DFT results

ZnPtO3 in Cmcm, P = 6 GPa / r2SCAN / longest distance from Zn to its first shell of neighbours 2.025 Å / change in volume -3.196 %
MoNbAl6 in C2/m / PBEsol (remark: doubtful: it includes the strain energy of another functional's geometry) / formation energy -0.34 eV/atom
BaSrHfTiO6 in Pmmm, -0.75% strain applied along the [001] axis / PBEsol / calculated band gap 2.24 eV
LiLaHfTiO6 in F-43m, P = 5 GPa / r2SCAN / volume 12.2 Å³/atom
Ni4SiGe in P-6m2 / PBEsol / formation energy -0.45 eV/atom
FeMn3 in Pm-3m / PET-OMat-S (machine-learned potential) / longitudinal speed of sound in a polycrystal 5.922 km/s / transverse speed of sound in a polycrystal 3.152 km/s / elastic Debye temperature 467.5 K
RbTe2Se6 in R-3m, P = 3 GPa / r2SCAN / density of states within about 0.4 eV of the Fermi level 0.435 states/eV per atom
HfZrNbN3 in I4mm / PBEsol / volume 11.2 Å³/atom
Ga2TeSe in Cm, +4.5% shear, axes [100] and [010] / PBE+D3(BJ) / density of states within about 0.2 eV of the Fermi level 0.018 states/eV per atom / energy relative to the unstrained cell 4.267 meV/atom / shear stress 1.142 GPa
GeC in Cm / PET-OMAD-S (machine-learned potential) / volume 12.3 Å³/atom
BaSrHf2O6 in I-42m / PBEsol / electron effective mass 0.63 m_e
In4Al2N5Sb in Cm / r2SCAN / density 5.753 g/cm³ / mean distance to the nearest neighbour 2.047 Å / lattice constant a 21.59 Å / lattice constant b 3.282 Å / lattice constant c 5.792 Å / β of the conventional cell 97.36 °